DFT results

## polar orthorhombic (Pca21) ZrO₂ with Zn on 3.12% of the cation sites and W on 3.12% of the cation sites, stress-free, one quasi-random Zr30ZnWO64 cell, uniform polarization reversal with the polar and spacer layers swapping roles
r²SCAN+rVV10 results
remark: this method missed its lab check; another path to the same state is lower; real films switch at far lower fields
intrinsic coercive field from max. dE/dP along the path, forward switching: 12.2 MV/cm
intrinsic E_c from the steepest slope of the path (backward): 11.7 MV/cm

## polar orthorhombic (Pca21) Hf₀.₅Zr₀.₅O₂ with Ga on 3.12% of the cation sites and P on 3.12% of the cation sites, stress-free, one quasi-random Hf15Zr15GaPO64 cell, uniform polarization reversal with oxygen crossing the cation planes, through Pbcm
r²SCAN+rVV10 results
remark: this method missed its lab check; real films switch at far lower fields
intrinsic coercive field from max. dE/dP along the path, forward switching: 32.9 MV/cm
intrinsic E_c from the steepest slope of the path (backward): 32.4 MV/cm

## polar orthorhombic (Pca21) Hf0.5Zr0.5O2 with Ba on 3.12% of the cation sites and compensating vacancies on 1.56% of the O sites, (001) film at -1% biaxial strain, one quasi-random Zr16Hf15BaO63 cell, uniform polarization reversal through the tetragonal structure
PBEsol results
remark: the same calculation in r2SCAN+rVV10 missed its lab check; real films switch at far lower fields
intrinsic coercive field from max. dE/dP along the path, forward switching: 12.3 MV/cm
intrinsic E_c from the steepest slope of the path (backward): 4.7 MV/cm

## wurtzite-structure GaN containing 16.7 at.% zinc and 16.7 at.% titanium relative to total cations, (0001) film at 0% biaxial strain, one quasi-random Ga32Zn8Ti8N48 cell, uniform polarization reversal through the layered hexagonal structure
PBEsol results
remark: the same calculation in r2SCAN+rVV10 missed its lab check; real films switch at far lower fields
intrinsic coercive field from max. dE/dP along the path, forward switching: 30.5 MV/cm
intrinsic E_c from the steepest slope of the path (backward): 30.2 MV/cm

## yttrium-doped wurtzite AlN (33.3% of cation sites), (0001) film at -2% biaxial strain, one quasi-random Al32Y16N48 cell, uniform polarization reversal through the layered hexagonal structure
LDA results
remark: the same calculation in r2SCAN+rVV10 missed its lab check; real films switch at far lower fields
intrinsic coercive field from max. dE/dP along the path, forward switching: 37.4 MV/cm
intrinsic E_c from the steepest slope of the path (backward): 37.1 MV/cm

## wurtzite-structure AlN containing 16.7 at.% calcium and 16.7 at.% silicon relative to total cations, (0001) film at +1% biaxial strain, one quasi-random Al32Ca8Si8N48 cell, uniform polarization reversal through the layered hexagonal structure
PBEsol results
remark: the same calculation in r2SCAN+rVV10 missed its lab check; real films switch at far lower fields
intrinsic coercive field from max. dE/dP along the path, forward switching: 34.1 MV/cm
intrinsic E_c from the steepest slope of the path (backward): 35.2 MV/cm

## wurtzite-structure AlN containing 16.7 at.% zinc and 16.7 at.% titanium relative to total cations, (0001) film at +2% biaxial strain, one quasi-random Al32Zn8Ti8N48 cell, uniform polarization reversal through the layered hexagonal structure
r2SCAN results
remark: the same calculation in r2SCAN+rVV10 missed its lab check; real films switch at far lower fields
intrinsic coercive field from max. dE/dP along the path, forward switching: 20.8 MV/cm
intrinsic E_c from the steepest slope of the path (backward): 20.1 MV/cm

## Lu-substituted polar orthorhombic Hf₀.₅Zr₀.₅O₂ with Lu on 6.25% of cation sites and 1.56% of the O sites vacant to compensate it, (111) film at -2% biaxial strain, one quasi-random Hf15Zr15Lu2O63 cell, uniform polarization reversal with oxygen crossing the cation planes, through Pbcm
r2SCAN results
remark: the same calculation in r2SCAN+rVV10 missed its lab check; real films switch at far lower fields
intrinsic coercive field from max. dE/dP along the path, forward switching: 16.9 MV/cm
intrinsic E_c from the steepest slope of the path (backward): 15.7 MV/cm

## polar orthorhombic (Pca21) HfO₂ with Mg on 3.12% of the cation sites and W on 3.12% of the cation sites, stress-free, one quasi-random Hf30MgWO64 cell, uniform polarization reversal with the polar and spacer layers swapping roles
r²SCAN+rVV10 results
remark: this method missed its lab check; real films switch at far lower fields
intrinsic coercive field from max. dE/dP along the path, forward switching: 12.8 MV/cm
intrinsic E_c from the steepest slope of the path (backward): 12.9 MV/cm

## Ti-doped polar orthorhombic ZrO₂ (Pca2₁) with Ti on 12.5% of cation sites, (001) film at +2% biaxial strain, one quasi-random Zr28Ti4O64 cell, uniform polarization reversal with oxygen crossing the cation planes, through Pbcm
LDA results
remark: the same calculation in r2SCAN+rVV10 missed its lab check; real films switch at far lower fields
intrinsic coercive field from max. dE/dP along the path, forward switching: 12.5 MV/cm
intrinsic E_c from the steepest slope of the path (backward): 12.3 MV/cm

## polar orthorhombic (Pca21) HfO2 with Sc on 6.25% of the cation sites and compensating vacancies on 1.56% of the O sites, (001) film at +2% biaxial strain, one quasi-random Hf30Sc2O63 cell, uniform polarization reversal with the polar and spacer layers swapping roles
PBEsol results
remark: the same calculation in r2SCAN+rVV10 missed its lab check; real films switch at far lower fields
intrinsic coercive field from max. dE/dP along the path, forward switching: 40.0 MV/cm
intrinsic E_c from the steepest slope of the path (backward): 33.3 MV/cm

## Sn-doped polar orthorhombic Hf₀.₅Zr₀.₅O₂ (Pca2₁) with Sn on 6.25% of cation sites, (001) film at +2% biaxial strain, one quasi-random Hf15Zr15Sn2O64 cell, uniform polarization reversal with the polar and spacer layers swapping roles
r²SCAN+rVV10 results
remark: this method missed its lab check; the path passes a structure below both polar states; real films switch at far lower fields
intrinsic coercive field from max. dE/dP along the path, forward switching: 26.7 MV/cm
intrinsic E_c from the steepest slope of the path (backward): 28.9 MV/cm

## polar o-phase (Pca21) ZrO₂ containing uncompensated O vacancies at a site concentration of 1.56%, (111) film at -2% biaxial strain, Zr32O63 cell, uniform polarization reversal with oxygen crossing the cation planes, through Pbcm
r2SCAN results
remark: the same calculation in r2SCAN+rVV10 missed its lab check; real films switch at far lower fields
intrinsic coercive field from max. dE/dP along the path, forward switching: 13.0 MV/cm
intrinsic E_c from the steepest slope of the path (backward): 13.2 MV/cm

## polar orthorhombic (Pca21) HfO2 with Al on 6.25% of the cation sites and V on 6.25% of the cation sites, stress-free, one quasi-random Hf28Al2V2O64 cell, uniform polarization reversal through the tetragonal structure
LDA results
remark: the same calculation in r2SCAN+rVV10 missed its lab check; the tetragonal structure is distorted; real films switch at far lower fields
intrinsic coercive field from max. dE/dP along the path, forward switching: 36.7 MV/cm
intrinsic E_c from the steepest slope of the path (backward): 10.8 MV/cm

## Er-substituted polar orthorhombic Hf₀.₅Zr₀.₅O₂ with Er on 6.25% of cation sites and 1.56% of the O sites vacant to compensate it, (001) film at -2% biaxial strain, one quasi-random Hf15Zr15Er2O63 cell, uniform polarization reversal with the polar and spacer layers swapping roles
LDA results
remark: the same calculation in r2SCAN+rVV10 missed its lab check; real films switch at far lower fields
intrinsic coercive field from max. dE/dP along the path, forward switching: 9.0 MV/cm
intrinsic E_c from the steepest slope of the path (backward): 7.3 MV/cm

## ZrO₂ (polar orthorhombic, No. 29) doped with Y on 6.25% of cation sites and Cl on 3.12% of anion sites, stress-free, one quasi-random Zr30Y2O62Cl2 cell, uniform polarization reversal with oxygen crossing the cation planes, through Pbcm
LDA results
remark: the same calculation in r2SCAN+rVV10 missed its lab check; real films switch at far lower fields
intrinsic coercive field from max. dE/dP along the path, forward switching: 12.9 MV/cm
intrinsic E_c from the steepest slope of the path (backward): 12.7 MV/cm

## polar orthorhombic (Pca21) HfO2 with Ca on 3.12% of the cation sites, compensating vacancies on 1.56% of the O sites and uncompensated vacancies on 3.12% of the O sites, stress-free, one quasi-random Hf31CaO61 cell, uniform polarization reversal with the polar and spacer layers swapping roles
r²SCAN+rVV10 results
remark: this method missed its lab check; real films switch at far lower fields
intrinsic coercive field from max. dE/dP along the path, forward switching: 15.2 MV/cm
intrinsic E_c from the steepest slope of the path (backward): 9.9 MV/cm

## Gd-substituted polar orthorhombic HfO₂ with Gd on 6.25% of cation sites and 1.56% of the O sites vacant to compensate it, (001) film at 0% biaxial strain, one quasi-random Hf30Gd2O63 cell, uniform polarization reversal with oxygen crossing the cation planes, through Pbcm
PBEsol results
remark: the same calculation in r2SCAN+rVV10 missed its lab check; real films switch at far lower fields
intrinsic coercive field from max. dE/dP along the path, forward switching: 18.6 MV/cm
intrinsic E_c from the steepest slope of the path (backward): 18.5 MV/cm

## Ce-doped polar orthorhombic HfO₂ (Pca2₁) with Ce on 12.5% of cation sites, (001) film at -2% biaxial strain, one quasi-random Hf28Ce4O64 cell, uniform polarization reversal with oxygen crossing the cation planes, through Pbcm
r2SCAN results
remark: the same calculation in r2SCAN+rVV10 missed its lab check; real films switch at far lower fields
intrinsic coercive field from max. dE/dP along the path, forward switching: 18.1 MV/cm
intrinsic E_c from the steepest slope of the path (backward): 17.9 MV/cm

## polar orthorhombic (Pca21) ZrO2 with Sc on 6.25% of the cation sites and V on 6.25% of the cation sites, stress-free, one quasi-random Zr28Sc2V2O64 cell, uniform polarization reversal with the polar and spacer layers swapping roles
r²SCAN+rVV10 results
remark: this method missed its lab check; real films switch at far lower fields
intrinsic coercive field from max. dE/dP along the path, forward switching: 5.3 MV/cm
intrinsic E_c from the steepest slope of the path (backward): 6.7 MV/cm

## polar orthorhombic (Pca21) Hf0.25Zr0.75O2 with Si on 3.12% of the cation sites, stress-free, one quasi-random Zr24Hf7SiO64 cell, uniform polarization reversal with oxygen crossing the cation planes, through Pbcm
PBEsol results
remark: the same calculation in r2SCAN+rVV10 missed its lab check; real films switch at far lower fields
intrinsic coercive field from max. dE/dP along the path, forward switching: 17.4 MV/cm
intrinsic E_c from the steepest slope of the path (backward): 17.0 MV/cm

## polar orthorhombic (Pca21) ZrO₂ with Si on 3.12% of the cation sites and Ti on 3.12% of the cation sites, stress-free, one quasi-random Zr30SiTiO64 cell, uniform polarization reversal through the tetragonal structure
PBEsol results
remark: the same calculation in r2SCAN+rVV10 missed its lab check; the polar phase is strongly distorted; real films switch at far lower fields
intrinsic coercive field from max. dE/dP along the path, forward switching: 9.0 MV/cm
intrinsic E_c from the steepest slope of the path (backward): 7.3 MV/cm

## polar orthorhombic (Pca21) Hf0.5Zr0.5O2 with La on 6.25% of the cation sites and W on 3.12% of the cation sites, stress-free, one quasi-random Zr15Hf14La2WO64 cell, uniform polarization reversal with the polar and spacer layers swapping roles
r2SCAN results
remark: the same calculation in r2SCAN+rVV10 missed its lab check; real films switch at far lower fields
intrinsic coercive field from max. dE/dP along the path, forward switching: 7.9 MV/cm
intrinsic E_c from the steepest slope of the path (backward): 8.2 MV/cm

## Ti-doped polar orthorhombic HfO₂ (Pca2₁) with Ti on 12.5% of cation sites, (001) film at -2% biaxial strain, one quasi-random Hf28Ti4O64 cell, uniform polarization reversal through the tetragonal structure
LDA results
remark: the same calculation in r2SCAN+rVV10 missed its lab check; the tetragonal structure is distorted; real films switch at far lower fields
intrinsic coercive field from max. dE/dP along the path, forward switching: 19.5 MV/cm
intrinsic E_c from the steepest slope of the path (backward): 26.7 MV/cm

## In-substituted polar orthorhombic ZrO₂ with In on 6.25% of cation sites and 1.56% of the O sites vacant to compensate it, (111) film at 0% biaxial strain, one quasi-random Zr30In2O63 cell, uniform polarization reversal with the polar and spacer layers swapping roles
r2SCAN results
remark: the same calculation in r2SCAN+rVV10 missed its lab check; real films switch at far lower fields
intrinsic coercive field from max. dE/dP along the path, forward switching: 7.9 MV/cm
intrinsic E_c from the steepest slope of the path (backward): 7.3 MV/cm

## calcium-doped wurtzite ZnS (33.3% of cation sites), stress-free, one quasi-random Zn32Ca16S48 cell, uniform polarization reversal through the layered hexagonal structure
LDA results
remark: the same calculation in r2SCAN+rVV10 missed its lab check; real films switch at far lower fields
intrinsic coercive field from max. dE/dP along the path, forward switching: 19.6 MV/cm
intrinsic E_c from the steepest slope of the path (backward): 17.9 MV/cm

## w-AlN with 6.25% O on the anion sublattice and 2.08% compensating vacancies on the cation sublattice, (0001) film at 0% biaxial strain, Al47N45O3 cell, uniform polarization reversal through the layered hexagonal structure
r2SCAN results
remark: the same calculation in r2SCAN+rVV10 missed its lab check; real films switch at far lower fields
intrinsic coercive field from max. dE/dP along the path, forward switching: 38.9 MV/cm
intrinsic E_c from the steepest slope of the path (backward): 38.9 MV/cm

## wurtzite-structure GaN containing 16.7 at.% calcium and 16.7 at.% zirconium relative to total cations, (0001) film at -2% biaxial strain, one quasi-random Ga32Ca8Zr8N48 cell, uniform polarization reversal through the layered hexagonal structure
r²SCAN+rVV10 results
remark: this method missed its lab check; real films switch at far lower fields
intrinsic coercive field from max. dE/dP along the path, forward switching: 31.2 MV/cm
intrinsic E_c from the steepest slope of the path (backward): 35.6 MV/cm

## wurtzite-type ZnO containing Si at 4.17% of cation sites and charge-balancing cation vacancies at 4.17% of cation sites, stress-free, one quasi-random Zn44Si2O48 cell, uniform polarization reversal through the layered hexagonal structure
r²SCAN+rVV10 results
remark: this method missed its lab check; real films switch at far lower fields
intrinsic coercive field from max. dE/dP along the path, forward switching: 18.2 MV/cm
intrinsic E_c from the steepest slope of the path (backward): 18.1 MV/cm

## Hf₀.₅Zr₀.₅O₂ (polar orthorhombic, No. 29) doped with Al on 6.25% of cation sites and F on 3.12% of anion sites, stress-free, one quasi-random Hf15Zr15Al2O62F2 cell, uniform polarization reversal through the tetragonal structure
PBEsol results
remark: the same calculation in r2SCAN+rVV10 missed its lab check; the tetragonal structure is distorted; real films switch at far lower fields
intrinsic coercive field from max. dE/dP along the path, forward switching: 11.4 MV/cm
intrinsic E_c from the steepest slope of the path (backward): 11.2 MV/cm

## wurtzite-structure GaN containing 16.7 at.% strontium and 16.7 at.% tin relative to total cations, stress-free, one quasi-random Ga32Sr8Sn8N48 cell, uniform polarization reversal through the layered hexagonal structure
r²SCAN+rVV10 results
remark: this method missed its lab check; real films switch at far lower fields
intrinsic coercive field from max. dE/dP along the path, forward switching: 35.5 MV/cm
intrinsic E_c from the steepest slope of the path (backward): 32.8 MV/cm

## Sc-substituted polar orthorhombic HfO₂ with Sc on 12.5% of cation sites and 3.12% of the O sites vacant to compensate it, (111) film at -2% biaxial strain, one quasi-random Hf28Sc4O62 cell, uniform polarization reversal with oxygen crossing the cation planes, through Pbcm
PBEsol results
remark: the same calculation in r2SCAN+rVV10 missed its lab check; includes an atom's hop to another site; real films switch at far lower fields
intrinsic coercive field from max. dE/dP along the path, forward switching: 20.2 MV/cm
intrinsic E_c from the steepest slope of the path (backward): 21.7 MV/cm